Simulation summary

Q: What does HSE06 give for rhombohedral double perovskite Ba2BiSbO6?
A: The calculated minimum direct band gap is 4.00 eV and the calculated energy gap including spin-orbit interaction is 2.60 eV.